Calculated properties

Calculations on ScGaAlBP4 in Pm (1/1 superlattice) with PET-OMAD-S (machine-learned potential) yield a volume of 18.4 Å³ per atom.

With HSE06, we obtain for ordered MgS0.5Te0.5 in R3m a calculated band gap of 2.31 eV.

With HSE06@PBE, we obtain for a sheet of ZrAsBr (remark: doubtful) an electron affinity of 3.17 eV.

With PET-MAD-S 1.6 (machine-learned potential), we obtain for PdPtSi2 in Pmn2_1 (2/2 superlattice) a shear modulus (Hill average) of 67.61 GPa, a Young's modulus (Hill average) of 177.2 GPa, a Poisson's ratio (Hill average) of 0.310, a longitudinal speed of sound in a polycrystal of 4.978 km/s, a transverse speed of sound in a polycrystal of 2.610 km/s and an elastic Debye temperature of 352.7 K.

With PBEsol+D3(BJ)+SOC, we obtain for a sheet of SnSSe (two layers, turned 180°, Se over S) (remark: doubtful) an ionization potential of 6.16 eV.

Calculations on a 2D form of PbI2 (bilayer, 0° twist, I atop I) with r2SCAN+D3(BJ) yield a lattice constant a of 4.573 Å, a mean distance to the nearest neighbour of 3.244 Å, a height between the outermost atoms of 11.70 Å and a spacing of the two layers' centres of 7.929 Å.

With PBEsol, we obtain for Mg2CdAsP in P-4m2 (4/4 superlattice) (remark: doubtful: differences from other cells or methods may come from unequal k-meshes, smearings or other settings) a density of states within about 0.4 eV of the Fermi level of 0.136 states/eV per atom.

Calculations on ordered ZnS0.5Te0.25Se0.25 in P-4m2 (1/1 superlattice) with PBEsol yield a mean electron mass of 0.13 electron masses.

With PBE, we obtain for BaAuBi in P6_3/mmc an energy of formation of -0.82 eV per atom.

With PET-OMat-S (machine-learned potential), we obtain for Cs2Pb2Br3Cl3 in R-3m (1 + 1 superlattice) a bulk modulus of 20 GPa.

Calculations on a sheet of PbHgTe2 (two layers, parallel, Te over a hollow) with r2SCAN+rVV10 (remark: doubtful) yield an ionization potential of 5.33 eV.

Calculations on AlGaNP in Pm (2/2 superlattice) with MACE-MPA-0 (machine-learned potential) yield a volume of 15.6 Å³ per atom.

Calculations on ZnCdHg2S4 in P3m1 (1 + 1 superlattice) with Stillinger-Weber (force field) yield a shear modulus (Hill average) of 30.90 GPa, a Young's modulus (Hill average) of 81.67 GPa, an elastic constant C11 of 120.7 GPa, an elastic constant C12 of 54.95 GPa, an elastic constant C13 of 52.29 GPa and an elastic constant C33 of 126.0 GPa.

With PBE+D3(BJ), we obtain for ordered CdS0.5Te0.25Se0.25 in P-4m2 (2/2 superlattice) (remark: doubtful: it includes the strain energy of another functional's geometry) an energy of formation of -0.54 eV per atom.

With Stillinger-Weber (force field), we obtain for Cd4Zn2Se3S3 in Pc (2/2 superlattice) a bulk modulus of 65 GPa.

With PBEsol, we obtain for ordered Cd0.75Hg0.25Se0.25S0.25Te0.5 in P3m1 (2/2 superlattice) a volume of 30.4 Å³ per atom.